{"formula": "Cu₇Ni", "sg": "Fm-3m, No. 225", "case": "lattice fixed to that of PdCu₇", "xc": "r²SCAN", "average nearest-neighbor distance [Å]": 2.566, "avg. NN distance at the Ni site (12 neighbors) [Å]": 2.566}
{"formula": "ZnCd₂MgSe₄", "sg": "P3m1, No. 156", "xc": "LDA", "conduction-band effective mass [mₑ]": 0.08}
{"formula": "LiNaTe", "sg": "P4/nmm, No. 129", "xc": "MACE-MPA-0 (machine-learned potential)", "C44 [GPa]": 11.88, "Poisson's ratio (Voigt–Reuss–Hill average)": 0.259, "longitudinal acoustic velocity (polycrystalline average) [km/s]": 3.596, "isotropic aggregate VS [km/s]": 2.051, "elastic Debye temperature θD [K]": 231.4}
{"formula": "IrRu₃Zr₂Si₃", "sg": "Amm2, No. 38", "xc": "PBEsol+DMFT", "largest paramagnetic-state d-shell local moment at long times [μB]": 0.139, "maximum instantaneous local moment of a d shell [μB]": 1.480, "quasiparticle mass renormalisation": 1.102}
{"formula": "AlAuCs₂H₆", "sg": "Cm, No. 8", "xc": "r²SCAN", "lowest ω_opt(Γ) (< 0 if imaginary) [cm^-1]": 34.47, "direction-averaged optical dielectric constant": 2.933, "orientationally averaged refractive index in the long-wavelength limit": 1.713}
{"formula": "CdPt", "sg": "P4/nmm, No. 129", "xc": "optB88-vdW", "DOS within ~0.2 eV of EF [states/eV per atom]": 0.489}
{"formula": "Ag₂LiCsTe₂", "sg": "P-3m1, No. 164", "xc": "LDA", "atomic volume [Å³/atom]": 27.0}
{"formula": "Y2S3", "sg": "Fddd", "case": "on the lattice of Sc2S3", "xc": "HSE", "calculated smallest valence-to-conduction band gap at the same k-point [eV]": 1.831, "measured": "unstrained Y2S3 (monoclinic, P21/m): band gap = 2.58 eV"}